First-principles data

Calculations on the reaction O-SiH3* + OH → O-SiH2(OH)* + H (ligand's substitution by a radical; following O-H* + SiH3(NiPr2) → O-SiH3* + HNiPr2; the grafted Si is bonded to one O of the surface) on OH-terminated α-cristobalite SiO2(101) with 4.9 OH nm⁻² as single silanols (in-plane supercell area of 1.63 nm²) with r²SCAN+rVV10 yield a product bond length r(Si–O) for the newly formed bond of 1.65 Å.
Calculations on the reaction SiH2(NEt2)2 → SiH2(NEt2)* + NEt2* (dissociative adsorption) on clean (-111) facet of monoclinic HfO2 (A = 1.31 nm² per surface cell) with r²SCAN+rVV10 yield a product-state bond length of the newly formed Si–O bond of 1.64 Å and a product-state bond length of the newly formed N–Hf bond of 2.11 Å.